DFT results

Calculations on BaNiC2 [P4/mmm] with r2SCAN+rVV10 yield a ρ of 4.37 g/cm³, an energy relative to the most stable decomposition products of 67 meV/atom, a cohesion energy of 5.73 eV atom⁻¹ and a total DOS at the Fermi energy of 0.13 per eV per atom. With r²SCAN, we obtain for BeZn2Si3As6 [Fdd2] a total magnetic moment per atom of 0.0 μB/atom. With r²SCAN, we obtain for La12ThAl3N6 [P4/mmm] a total magnetic moment per atom of 0.0 μB/atom. With r2SCAN+rVV10, we obtain for Ag8Be4Sn2TaMoTe16 [P1] (remark: the magnetic order is undecided) a total magnetic moment per atom of 0.1 μB/atom. Calculations on Sc5Sb4Te [Immm] with r2SCAN+rVV10 yield a heat of formation of -1.2 eV atom⁻¹. Calculations on CaNiAs2 [Cmcm] with r²SCAN yield a theoretical bandgap of 0.0 eV. With r²SCAN, we obtain for a neutral Cu vacancy in CuAlSi2P4 [I-4] a vacancy-induced Δμ_tot of 0.00 Bohr magnetons. With r²SCAN, we obtain for BaBi4Ti4O15 [Cc] a compression modulus of 93 GPa. With r2SCAN+rVV10, we obtain for a Dy15Mg2I16Cl31(201) slab [P1] a surface energy of 0.1 J/m². With r2SCAN+rVV10, we obtain for Ta2NiS6 [Cc] a volume per atom of 20 Å³ per atom. Calculations on Li2GeSe3 [P21/c] with HSE yield a theoretical bandgap of 2.4 eV. Calculations on Ca2Be2As2S [R-3m] with r2SCAN+rVV10 yield a ρ of 3.50 g/cm³, an energy relative to the most stable decomposition products of 7 meV/atom and a cohesion energy of 4.31 eV atom⁻¹. Calculations on HgIn4Te2Se [P2/m] with r2SCAN+rVV10 yield a ρ of 7.46 g/cm³, an energy relative to the most stable decomposition products of 48 meV/atom, a cohesion energy of 2.72 eV atom⁻¹ and a total DOS at the Fermi energy of 0.37 per eV per atom. Calculations on MgNiO2 [R-3m] with r2SCAN+U yield a theoretical bandgap of 3.9 eV. Calculations on α-SrSiO3 with r²SCAN yield a theoretical lowest direct bandgap of 5.39 eV. With r2SCAN+D4, we obtain for Pt3Te [I4/mmm] a volume per atom of 19 Å³ per atom. With r²SCAN, we obtain for PaSnGe [Cmcm] a maximum atomic magnetic moment μ_max of 0.81 Bohr magnetons, a Js of 0.00 T, an abs((N_↑ − N_↓)/(N_↑ + N_↓)) at EF of 0.00 % and a magnetic energy difference ΔE = E_other − EFM (lowest-energy other order) of -8 meV per magnetic atom. Calculations on Ca3BiCu12O16 [Fm-3] with a learned potential, on a structure that the potential relaxed and DFT didn't yield a MLIP-relaxed volume (no DFT relaxation) of 10.85 Å³ per atom, an E_f (MLIP energy and geometry, not DFT-relaxed) of -1.219 eV atom⁻¹ and a machine-learned force field energy above the hull of competing phases (MLFF-optimised geometry, not optimised by DFT) of 52 meV/atom. Calculations on Ni9OsPt2 [C2/m] with r²SCAN yield a ρ of 13.10 g/cm³, a cohesion energy of 5.12 eV atom⁻¹ and a total DOS at the Fermi energy of 1.121 per eV per atom. Calculations on Hf8Ge4Si6SbTe [Amm2] with r²SCAN yield a heat of formation of -0.7 eV atom⁻¹. Calculations on Ba2B2O5 [P-1] with r²SCAN yield a ρ of 4.40 g/cm³, an energy relative to the most stable decomposition products of 9 meV/atom and a cohesion energy of 6.38 eV atom⁻¹. Calculations on Ti2Fe3Sn [P-3m1] with r²SCAN yield a maximum atomic magnetic moment μ_max of 2.56 Bohr magnetons, a Js of 0.60 T, an abs((N_↑ − N_↓)/(N_↑ + N_↓)) at EF of 29 % and a magnetic energy difference ΔE = E_other − EFM (lowest-energy other order) of 75.3 meV per magnetic atom. Calculations on Li2BiSbO6 [C2] with HSE yield a theoretical bandgap of 3.4 eV. With r²SCAN, we obtain for HoRh2P2 [P-3m1] a heat of formation of -1.2 eV atom⁻¹.